Calculated properties

Ba<sub>2</sub>CaTaO<sub>6</sub> [C2/m, no. 12] by HSE06 hybrid DFT → density of states N(E) averaged over approximately E<sub>F</sub> ± 0.4 eV 0.666 states/eV per atom
ZrNb<sub>2</sub>Pt [Ama2, no. 40] by DFT-LDA → density of states N(E) averaged over approximately E<sub>F</sub> ± 0.4 eV 0.832 states/eV per atom
FeSi (iron monosilicide) [Pm-3m, no. 221], point defect Mo<sub>Fe</sub>, 1 in 16 by PBEsol+DMFT → largest persistent d-electron local moment in the paramagnet 0.057 μB, highest instantaneous on-site magnetic moment of the d electrons 1.598 μB
Ba3Pd2PtMn3Ga3 [Cm] by r2SCAN meta-GGA → formation energy from the elements -0.52 eV atom⁻¹